Simulation summary

| Crystal | Space group | Functional | Lowest optical phonon frequency at Γ (imaginary shown as negative) [1/cm] |
|---|---|---|---|
| COTe | R3m | optB88-vdW | 77.99 |
| Zn4HgSeTe4 | I4mm | PET-OMAD-S (machine-learned potential) | -48.95 |
| C30H10F6N2O4S2 | P21/c | rVV10 | 35.36 |
| LaCoPb | P4/nmm | DFT (PBEsol) | 41.84 |